DFT results

When the (101) surface of AgAlSe2 (P4_2/m) (film thickness 4.3 Å) is calculated with HSEsol, the CBM depth below vacuum is 3.20 eV.
We ran hybrid DFT (HSE06) on the (110) surface of HfZrO4 (I4_1/amd) (film thickness 5.3 Å) and found that its calculated smallest valence-to-conduction band gap at the same k-point is 3.583 eV.
We ran hybrid DFT (HSE06) on Mg2Hg4S2Te3Se (P1) and found that its volume per atom is 30.1 Å³/atom.
We ran DFT (PBEsol) on the (110) surface of Nb4Mn5Al (P4/mmm) (film thickness 8.6 Å) and found that its N(E) within ~0.2 eV of EF is 0.920 states/eV per atom, its degree of spin polarisation around EF is -34.35 % and its maximum spin magnetic moment on a single atom is 2.099 Bohr magnetons.
When the (10-10) surface of ScPd2Ga (P63/mmc) (7.4 Å film) is calculated with hybrid DFT (HSE06), the E_vac − EF is 3.91 eV.
When the (11-20) surface of NaBC (P6_3/mmc) (film thickness 7.0 Å) is calculated with HISS, the calculated band gap is 2.03 eV.
We ran PET-OMat-S (machine-learned potential) on the (10-10) surface of TiFeP (P-62m) (film thickness 20.4 Å) and found that its surface formation energy is 2.34 J/m².
We ran HISS on MgScNb2N4 (P2/m) and found that its N(E) within ~0.4 eV of EF is 0.276 states/eV per atom.
We ran HISS on the (010) surface of Sc6NiZn5 (Cmmm) (13.9 Å film) and found that its N(E) within ~0.2 eV of EF is 0.473 states/eV per atom.
We ran DFT (r2SCAN) on CdInGaSiAs4 (I-4) and found that its S-wave velocity of the polycrystalline material is 2.632 km/s and its Debye temperature from elastic constants is 299.4 K.
We ran DFT (PBEsol) on RbKLiAs (P2_1/m) and found that its conduction-band effective mass is 0.15 m₀.
When Zr6CO2 (P-31m) is calculated with DFT (r2SCAN), the volume per atom is 16.3 Å³/atom.
When In3AlAs2Sb2 (P1) is calculated with hybrid DFT (HSE06), the calculated widest DOS gap near the Fermi level EF is 0.522 eV and the calculated HOMO-LUMO energy gap ΔEHL is 0.522 eV.
We ran RS-DDH on a neutral vacant selenium site (site 4 of 4) in BaGe3Se4 (Pm) (32 atoms/cell) and found that its calculated widest DOS gap near the Fermi level EF is 0.724 eV and its calculated HOMO-LUMO energy gap ΔEHL is 0.724 eV.
When In5PAs2Sb2 (Imm2) is calculated with HLE16, the calculated band gap is 0.00 eV.
When In7HgP4As4 (P1) (near configuration) is calculated with r²SCAN+D3(BJ) (remark: doubtful: the cell, or its vacuum, may be too small for this result), the pair interaction energy E_int (negative values indicate attraction) is -0.009 eV.
We ran BLYP+SOC on CsNa2H3 (Immm) and found that its conduction-band effective mass is 0.54 m₀.
When CsKCuBrCl6 (I-4m2) is calculated with hybrid DFT (HSE06), the E_f is -1.01 eV atom⁻¹.
When an aluminum-for-zinc substitution (site 5 of 6) in Zn6STe5 (Pm) (1-in-12 replacement) is calculated with DFT (PBEsol), the substitution energy is 1.03 eV.
We ran HSE12s on a nitrogen-for-sulfur substitution (site 2 of 3) in a sheet of HfPt2S3Se3 (1-in-9 replacement) and found that its calculated widest DOS gap near the Fermi level EF is 1.079 eV, its calculated HOMO-LUMO energy gap ΔEHL is 1.079 eV, its net spin magnetisation per cell is 1 Bohr magnetons and its maximum spin magnetic moment on a single atom is 0.778 Bohr magnetons.
We ran DFT (PBEsol) on Sc6ReO12 (R-3) and found that its E_f is -3.21 eV atom⁻¹.
We ran r²SCAN-L on RuIrNi2Al4 (R-3m) and found that its N(E) within ~0.4 eV of EF is 0.478 states/eV per atom.
When neutral antisite cadmium on the zinc sublattice (site 3 of 3) in Cd3HgZn3S7 (R3m) (supercell size: 42 atoms, reference: pure elements) is calculated with DFT (PBEsol), the formation enthalpy is 0.23 eV.
When an arsenic-for-sulfur substitution (4-fold site) in BaCo2S3 (Cmcm) (1-in-12 replacement) is calculated with DFT (r2SCAN), the substitution energy is 1.00 eV.